Simulation summary

Task: estimate the r2SCAN result for neutral v$_\text{In}$ in BaLa$_{2}$In$_{2}$O$_{7}$ (P4$_{2}$/mnm) (In-rich).
Answer: energy of formation 8.1 eV

Q: What does r2SCAN give for neutral v$_\text{Ir}$ in Mg$_{2}$Ir$_{5}$GeB$_{2}$ (P4/mbm) (site 8j at 0.07 0.21 0.5, Ir-rich)?
A: The energy of formation is 1.8 eV.

Q: What does r²SCAN+rVV10 give for neutral v$_\text{Co}$ in CaCoSi (P4/nmm) (Co-rich)?
A: The energy of formation is 1.6 eV.

Q: What does r2SCAN give for neutral v$_\text{Si}$ in MgAl$_{2}$Si$_{2}$ (P$\bar{3}$m1) (Si-rich)?
A: The energy of formation is 1.6 eV.